Calculations on a neutral B interstitial in Ti3GaN2 (P63/mmc) (48-atom cell, from the pure elements) with HSE06 (remark: doubtful: it includes the strain energy of another functional's geometry) yield a defect formation energy of 1.59 eV.

Calculations on a neutral Li interstitial in Pb7S2Se3Te2 (P-1) (28-atom cell, from the pure elements) with PBEsol yield a defect formation energy of -0.49 eV.

With PBEsol, we obtain for a neutral Zr vacancy in ZrSc3N4 (Pm-3m) (32-atom cell, from the pure elements) a defect formation energy of 6.36 eV.

Calculations on the neutral hafnium self-interstitial (Hf_i) in Zr2Hf (P6/mmm) (36-atom cell, Zr-rich growth conditions) with MACE-MPA-0 (machine-learned potential) yield a defect formation energy of 4.02 eV.

Calculations on a neutral yttrium vacancy defect (Vac_Y) (next to 1 Cu, 2 Se and 3 Te) in CuY8Te4Se3 (R-3m) (32-site supercell, all Δμ = 0 relative to the elemental phases) with MACE-MPA-0 (machine-learned potential) yield a defect formation energy of 1.69 eV.

Calculations on a neutral zinc vacancy defect (Vac_Zn) (site 4 of 4) in ordered Sr0.25Ca0.75Zn2 (P3m1) (36-site supercell, all Δμ = 0 relative to the elemental phases) with HSE06 (remark: doubtful: it includes the strain energy of another functional's geometry) yield a defect formation energy of 0.96 eV.

With PBEsol, we obtain for a neutral cobalt vacancy defect (Vac_Co) (6-fold site) in Co4GdB (P6/mmm) (36-site supercell, all Δμ = 0 relative to the elemental phases) a defect formation energy of 1.19 eV.

With r2SCAN+SOC, we obtain for a neutral indium vacancy defect (Vac_In) (site 1 of 2) in ordered In1.5Ga0.5NAs (Amm2) (32-site supercell, all Δμ = 0 relative to the elemental phases) (remark: doubtful: it includes the strain energy of another functional's geometry) a defect formation energy of 3.08 eV.

With LDA, we obtain for a neutral titanium antisite on the niobium site (Ti_Nb) in Mo6NbTi (Amm2) (32-site supercell, all Δμ = 0 relative to the elemental phases) (remark: doubtful: it includes the strain energy of another functional's geometry) a defect formation energy of -0.06 eV.

With r2SCAN+SOC, we obtain for a neutral indium vacancy defect (Vac_In) (site 2 of 6) in GaIn6Sb7 (P1) (28-site supercell, all Δμ = 0 relative to the elemental phases) (remark: doubtful: it includes the strain energy of another functional's geometry) a defect formation energy of 2.69 eV.

With HSE06, we obtain for a neutral Pd-on-Ir antisite in IrPt4Pd3 (C2/m) (32-atom cell, from the pure elements) (remark: doubtful: it includes the strain energy of another functional's geometry) a defect formation energy of -0.42 eV.

Calculations on a neutral hafnium vacancy defect (Vac_Hf) (site 2 of 4) in ordered Hf0.8Zr0.2SeTe (P3m1) (45-site supercell, all Δμ = 0 relative to the elemental phases) with r2SCAN+D3(BJ) yield a defect formation energy of 5.16 eV.

Calculations on a neutral palladium vacancy defect (Vac_Pd) in AuPdCa (C2/m) (36-site supercell, all Δμ = 0 relative to the elemental phases) with vdW-DF2 (remark: doubtful: it includes the strain energy of another functional's geometry) yield a defect formation energy of 0.89 eV.

With WC, we obtain for a neutral zinc vacancy defect (Vac_Zn) (6-fold site) in Ga3Zn8Sr3 (C2/m) (28-site supercell, all Δμ = 0 relative to the elemental phases) (remark: doubtful: it includes the strain energy of another functional's geometry) a defect formation energy of 1.00 eV.

Calculations on a neutral silicon vacancy defect (Vac_Si) (site 13 of 14) in ordered Sn0.0625Ge0.0625Si0.875 (Cm) (48-site supercell, all Δμ = 0 relative to the elemental phases) with LDA (remark: doubtful: it includes the strain energy of another functional's geometry) yield a defect formation energy of 3.21 eV.

With r2SCAN+D3(BJ)-ATM, we obtain for a neutral oxygen vacancy defect (Vac_O) (next to 3 Al) in ordered In1.5Al0.5O3 (P-6m2) (30-site supercell, all Δμ = 0 relative to the elemental phases) a defect formation energy of 6.21 eV.

With MACE-MPA-0 (machine-learned potential), we obtain for a neutral Al vacancy (site 3 of 4) in In2Al4AsSb5 (P1) (24-atom cell, from the pure elements) a defect formation energy of 1.60 eV.

Calculations on a neutral tin antisite on the silicon site (Sn_Si) (next to 1 Ge and 3 Si) in ordered Sn0.6Ge0.1Si0.3 (R3m) (30-site supercell, all Δμ = 0 relative to the elemental phases) with vdW-DF2 (remark: doubtful: it includes the strain energy of another functional's geometry) yield a defect formation energy of -0.03 eV.

With r²SCAN, we obtain for a neutral Zn-on-Al antisite (site 1 of 3) in Ba2MgZn3Al4 (P-4m2) (30-atom cell, from the pure elements) a defect formation energy of 0.27 eV.

Calculations on a neutral aluminum vacancy defect (Vac_Al) (site 4 of 5) in Al5GaP2As4 (P3m1) (48-site supercell, all Δμ = 0 relative to the elemental phases) with LDA (remark: doubtful: it includes the strain energy of another functional's geometry) yield a defect formation energy of 4.71 eV.

Calculations on a neutral tellurium vacancy defect (Vac_Te) (site 3 of 3) in Cu2GeTe3 (copper germanium telluride) (Cc) (36-site supercell, all Δμ = 0 relative to the elemental phases) with r2SCAN+SOC (remark: doubtful: it includes the strain energy of another functional's geometry) yield a defect formation energy of 1.64 eV.

With PET-OMAD-S (machine-learned potential), we obtain for a neutral calcium vacancy defect (Vac_Ca) in Al3Pt4MgCa2 (P-4m2) (40-site supercell, all Δμ = 0 relative to the elemental phases) a defect formation energy of 3.11 eV.

With PBEsol, we obtain for the neutral boron interstitial (B_i) in ordered LaZn2Sn0.5Ge1.5 (P-4m2) (30-site supercell, all Δμ = 0 relative to the elemental phases) a defect formation energy of 1.75 eV.

With AM05, we obtain for a neutral lithium vacancy defect (Vac_Li) in MnLi2F5 (C2/c) (32-site supercell, all Δμ = 0 relative to the elemental phases) (remark: doubtful: it includes the strain energy of another functional's geometry) a defect formation energy of 3.98 eV.

Calculations on a neutral Cu-on-Mo antisite (site 2 of 3) in Mo4AgCuAl10 (Pmmm) (32-atom cell, from the pure elements) with PBEsol yield a defect formation energy of 0.76 eV.

With PBEsol, we obtain for a neutral Cu vacancy (next to 7 Al and 3 Cu) in ZrCu5Al7 (C2) (26-atom cell, from the pure elements) a defect formation energy of 1.02 eV.

Calculations on a neutral calcium vacancy defect (Vac_Ca) in Pd9MnCa2 (P4/mmm) (24-site supercell, all Δμ = 0 relative to the elemental phases) with r²SCAN yield a defect formation energy of 3.82 eV.

Calculations on a neutral O vacancy (next to 1 Li and 2 Ti) in LiScTi2O6 (Pmc21) (40-atom cell, from the pure elements) with vdW-DF-cx (remark: doubtful: it includes the strain energy of another functional's geometry) yield a defect formation energy of 6.20 eV.

With HSE06, we obtain for a neutral tungsten vacancy defect (Vac_W) in Mo5W2Ta (I4/mmm) (32-site supercell, all Δμ = 0 relative to the elemental phases) (remark: doubtful: it includes the strain energy of another functional's geometry) a defect formation energy of 4.73 eV.

With HSE06, we obtain for a neutral Ta vacancy in Hf3TaRu2 (P4/mmm) (24-atom cell, from the pure elements) (remark: doubtful: it includes the strain energy of another functional's geometry) a defect formation energy of 2.07 eV.

With SevenNet-0 (machine-learned potential), we obtain for a neutral platinum vacancy defect (Vac_Pt) (next to 4 Ni and 8 Pt) in AuNiPt4 (P4/mmm) (24-site supercell, all Δμ = 0 relative to the elemental phases) a defect formation energy of 1.09 eV.

Calculations on a neutral Rh vacancy (site 1 of 3) in MgY4Rh5 (P4/mmm) (40-atom cell, from the pure elements) with MS-PBEl (remark: doubtful: it includes the strain energy of another functional's geometry) yield a defect formation energy of 1.69 eV.